Simulation summary

Compound; Theory; Remark; Reaction enthalpy at 298 K [kJ/mol]
gas-phase oxidative addition Ru(CH3)Cp(CO) + NH3 → RuH(CH3)(NH2)Cp(CO); PBE0-D3(BJ)//ωB97X-D3(BJ); "the same calculation in ωB97M-V missed its lab check on transition metals' reaction enthalpies; a species has a lower, rearranged form"; 13.0
gas-phase ligand substitution of Al(CH3)2Cl with SiH3N(CH3)2, giving Al(N(CH3)2)(CH3)2 and releasing SiH3Cl; CCSD(T)//ωB97X-D3(BJ); not checked against measurements; 32.7